First-principles data

iron tantalum selenide FeTaSe4 (P-6m2, hexagonal), spin-polarized, FM by r2SCAN+rVV10 -> density of states within about 0.4 eV of the Fermi level 0.529 states/eV per atom, spin polarisation near the Fermi level -8.87 %, largest spin moment on one atom 2.473 μB
Ti3NbCo8 (P-4m2), +1% uniaxial strain along [110] by DFT (PBEsol) -> density of states within about 0.4 eV of the Fermi level 1.429 states/eV per atom, energy relative to the unstrained cell 0.892 meV/atom, uniaxial stress, positive in tension 2.619 GPa